Computed values

r²SCAN predicts that Ca2 In1 Si2 in Cmmm, orthorhombic has a product of resistivity and electron mean free path along the least favourable axis of 21.5 ×10⁻¹⁶ Ω m².
r²SCAN gives Ac1 O5 Pu1 in Immm, orthorhombic a conduction-band effective mass of 2.90 mₑ.
r²SCAN + spin-orbit coupling gives Cs2 K1 O6 Rb1 Te2 in P-3m1, trigonal a valence-band spin-splitting energy of 0.00 meV, a k-linear spin-splitting coefficient of the valence band of 0.00 eV Å, a SOC-induced conduction-band spin splitting of 0.00 meV and a spin-splitting coefficient α_CB of 0.00 eV Å.
r²SCAN+rVV10 predicts that Ag2 Ce1 Cs2 Se4 in C2/m, monoclinic has an atomic volume of 29.7 Å3/atom.
r²SCAN gives Al8 Ce1 Co2 in Pbam, orthorhombic an average atomic basin volume of cerium from Bader analysis of 21.4 Å³, an average atomic basin volume of cobalt from Bader analysis of 30.6 Å³ and an average atomic basin volume of aluminum from Bader analysis of 11.7 Å³.
r²SCAN+U gives Ca1 Cr2 O4 in Cmcm, orthorhombic an average atomic basin volume of calcium from Bader analysis of 10.5 Å³, an average atomic basin volume of chromium from Bader analysis of 7.8 Å³ and an average atomic basin volume of oxygen from Bader analysis of 11.5 Å³.
r²SCAN predicts that La2Ni2GeP in P-6m2 has an electron occupation of the 5d subshell per lanthanum atom of 2.1, a lanthanum 5d band centre (filled states only, Fermi level at zero) of -2.54 eV, an electron occupation of the 4f subshell per lanthanum atom of 0.2, a lanthanum 4f band centre (filled states only, Fermi level at zero) of -1.60 eV, an electron occupation of the 3d subshell per nickel atom of 8.9 and a nickel 3d band centre (filled states only, Fermi level at zero) of -1.69 eV.
r²SCAN predicts that Nb1 Pd2 Rh1 in I4/mmm, tetragonal has a V_zz(Nb) of -2.92 ×10²¹ V/m², an asymmetry parameter η of the Nb EFG tensor of 0.00, a magnitude of the Nb quadrupole coupling constant of 22.6 MHz, a Nb NQR frequency ν_NQR (highest line) of 3.77 MHz, a V_zz(Rh) of -14.2 ×10²¹ V/m² and an asymmetry parameter η of the Rh EFG tensor of 0.00.
r²SCAN+rVV10 predicts that C2H2Cl2N2PbS2 in P212121 has a calculated smallest direct gap including spin–orbit coupling (SOC) of 2.89 eV.
r²SCAN gives Ag8 Ca1 Pd4 in I4/mmm, tetragonal a CIELAB lightness L* of 79, a CIE a* of 3, a CIE b* of 4 and a CIELAB chroma of 5.
r²SCAN predicts that Au1 Pd7 Te2 in I4/mmm, tetragonal has a V_zz(Te) of -4.46 ×10²¹ V/m² and an asymmetry parameter η of the Te EFG tensor of 0.00.
r²SCAN gives the 193Ir Mössbauer spectrum of SrIr2Sn2 in I4/mmm an iridium isomer shift referenced to metallic iridium of 0.91 mm/s.
r²SCAN gives Al3 Pt1 Sc6 in P21/m, monoclinic an electronic DOS at the Fermi energy of 0.78 per eV per atom.
r²SCAN predicts that rhombohedral BaCN2 has an electron occupation of the 5p subshell per barium atom of 6.0, a centre of gravity of the occupied Ba 5p states with respect to the top of the valence band of -11.73 eV, an electron occupation of the 2p subshell per carbon atom of 2.0, a centre of gravity of the occupied C 2p states with respect to the top of the valence band of -4.52 eV, an electron occupation of the 2p subshell per nitrogen atom of 4.1 and a centre of gravity of the occupied N 2p states with respect to the top of the valence band of -2.72 eV.
r²SCAN predicts that ordered Mg0.75Hg0.25 in P63/mmc, hexagonal has a plasma frequency of 4.59 eV, a r.m.s. Fermi speed of 8.10 ×10⁵ m/s, a product of resistivity and mean free path of 20.3 ×10⁻¹⁶ Ω m², a lowest Drude plasma frequency of 3.92 eV, a maximum plasma frequency of 4.89 eV and a resistivity scaling figure of merit ρλ for the best axis of 17.9 ×10⁻¹⁶ Ω m².
r²SCAN gives Ni2 Pd1 Pt1 Te6 in R3, rhombohedral a calculated E_g^SOC of 0.00 eV.